Computed values

crystal; space group; case; lab value; functional; result
Sr3Mg2Sb4; C2/m; -; -; r²SCAN+rVV10; "minimum plasma energy ħω_p over all directions 0.39 eV; largest plasma energy ħω_p along any direction 1.39 eV; a-axis plasma frequency 0.61 eV; ħω_p,b 1.11 eV; plasma energy along the c direction 1.38 eV; rms Fermi velocity 3.51 10⁵ m/s"
PdTe5; P2/m; -; -; r²SCAN+rVV10; magnetization M 0.0 μB/atom
Pd; Fm-3m; (331) surface; Pd (fcc, Fm-3m): mean surface energy 2.1 J/m²; GGA-PBEsol; surface energy γ 2.0 J/m²
GaFeMn; No. 62; j: 0.3, double counting: fixed, bands: r2scan, kelvin: 600, wavelength: 5000; -; r²SCAN+DMFT at 600 K with J = 0.3 eV and a fixed double counting, paramagnetic, from the conductivity under 0.5 eV; plasma energy ħω_p from σ1(ω) below 0.5 eV in dynamical mean-field theory 4.39 eV
NiThY₂; No. 62; -; -; r²SCAN; magnetization M 0.2 μB/atom
Ga₂ZnGeN₄; No. 31; temperature: 600, bands: hse06, carriers: holes, doping: 19; -; derived from AMSET without the carriers' screening of phonons (r²SCAN's bands fitted to HSE06's, with spin-orbit coupling), and from the phonons' Boltzmann equation (r²SCAN); ZT_max (p-type, T = 600 K, κph scaled from 300 K) 0.0166
NiPbF₆; No. 148; -; -; r²SCAN; "rigidity modulus 27 GPa; elastic modulus 63 GPa"
Mo₂Bi₃AsO₁₂; No. 1; -; -; perturbation theory (r²SCAN); high-frequency dielectric constant used as input to AMSET 5.4
HfNiBr₆; No. 146; -; -; r²SCAN+U; "density ρ 4.90 g cm⁻³; decomposition energy (negative if stable) 1 meV per atom"
Sc₂YN₃; No. 164; -; -; derived from AMSET without the carriers' screening of phonons (r²SCAN's bands fitted to HSE06's, with spin-orbit coupling), and from the phonons' Boltzmann equation (r²SCAN); maximum n-type thermoelectric figure of merit at 900 K (κL scaled from 300 K) 0.303
ZrY₈N₆; No. 148; -; -; r²SCAN; intrinsic resistivity at 300 K 38 μΩ-cm
Sn₂La₄Sb; No. 122; -; -; r²SCAN; bulk elastic modulus 51 GPa
Cu₂SiTe₃; No. 9; -; -; r²SCAN+rVV10 with independent particles and HSE06's gap; "spread in the absorption edge across light polarizations 0.16 eV; IPA optical dielectric constant 12.59; photovoltaic efficiency limit for an absorber thickness of 500 nm 24.8 %; abs. coeff. (589 nm) 22.91 per μm"
BeCdTe₂; No. 122; -; -; Boltzmann equation in r²SCAN; "Wigner coherence term as a fraction of the total lattice thermal conductivity at 300 K (r2SCAN, Boltzmann transport) 1.50 %; κph anisotropy ratio (max/min, 300 K, r2SCAN-BTE) 1.15; worst-direction phonon thermal conductivity kph at 300 K (Boltzmann transport, r2SCAN) 5.84 W/(m K); mean phonon Γ/ω at 300 K (r2SCAN BTE) 0.84 %; BTE-calculated mean phonon thermal conductivity κph at 300 K using the r²SCAN functional 6.44 W/(m K)"
In₂NiCa(170) surface; No. 63; nonmagnetic calculation; -; r²SCAN; WF 3.3 eV
Y₂CaTe₄; No. 62; temperature: 300; -; r²SCAN; "r2SCAN Boltzmann-transport lattice thermal conductivity κl along the best-conducting direction at 300 K 2.39 W/(m K); lattice contribution to the thermal conductivity at 300 K (directional average, single isotope per element, r2SCAN + BTE) 1.69 W/(m K); four-phonon contribution to the total scattering rate of heat-carrying phonons at 300 K (BTE, r2SCAN) 6.7 %; MFP below which phonons contribute 50% of κ_lat at 300 K (r²SCAN, BTE) 22.0 nm; phononic thermal conductivity κph parallel to the crystallographic a axis at 300 K from the BTE at the r2SCAN level 1.42 W/(m K); κph(300 K) parallel to b from the Peierls–Boltzmann equation at the r²SCAN level 2.39 W/(m K)"